ZnIn5 (space group R32) (biaxially strained by -0.5% in the (0001) plane) was studied in DFT-PBEsol, where its volume equals 24 Å³/atom. Zn5HgTe6 (space group P3m1) was studied in Stillinger-Weber (force field), where its shear modulus (Hill average) equals 18.87 GPa, its Young's modulus (Hill average) equals 50.25 GPa, its elastic constant C11 equals 78.58 GPa, its elastic constant C12 equals 37.76 GPa, its elastic constant C13 equals 34.65 GPa and its elastic constant C33 equals 76.96 GPa. Within DFT-PBE, TaSbO5 (space group I4mm) (at 7.5 GPa) is found to have a change in volume of -6.023 %. Within revPBE, Cs2TlMnH6 (space group Fm-3m) is found to have a net moment of 0.4 μB/atom. Within DFT-PBEsol, NiSe (space group F-43m) is found to have a density of 6.317 g/cm³, a mean distance to the nearest neighbour of 2.274 Å, a lattice constant a of 5.251 Å and a mean distance from the Ni site to its 4 nearest neighbours of 2.274 Å. In experiments on NiSe (phase not stated), the density is 7.2 g/cm³ (300 K). t-HfO2 (ε = +1.6% along [100], all other strain components zero) was studied in DFT (r2SCAN) (remark: without LO-TO splitting), where its top optical phonon equals 661 cm-1. Experimentally, unstrained HfO2 (monoclinic, P21/c) has a highest zone-centre phonon of 774 cm⁻¹ (highest Raman-active mode, Raman spectroscopy). Within DFT-PBE, RuCo (space group Pm-3m) (remark: doubtful: it includes the strain energy of another functional's geometry) is found to have an energy relative to the P3m1 structure of 214.2 meV/atom. Within PBE+U, GdZn2Ge (space group Pnma) is found to have a largest spin moment on one atom of 6.960 μB. Within PBE+D3(BJ), Be3MgO4 (space group I-42m) (-1.5% biaxial strain in the (100) plane) is found to have an energy relative to the unstrained cell of 3.156 meV/atom and a mean in-plane stress, positive in tension of -4.338 GPa. Within hybrid DFT (HSE06), CdIn2SiO6 (space group I4/m) (at the lattice parameters of MgIn2SiO6) is found to have a theoretical smallest direct gap of 1.794 eV. Within HSEsol, B3NPAs (space group P3m1) is found to have a theoretical band gap of 1.1 eV. SrCaRu2O6 (space group I-42m) (biaxially strained by -1.6% in the (001) plane) was studied in DFT (r2SCAN), where its strain normal to the (001) plane equals 1.243 %.